Dy$_{4}$SiSe$_{3}$ (I4/mmm)
functional: HLE17
average DOS within approximately ±0.2 eV of the Fermi level: 1.923 states/eV per atom
spin polarization near the Fermi level: -91.51 %
largest atomic spin magnetic moment: 4.174 μB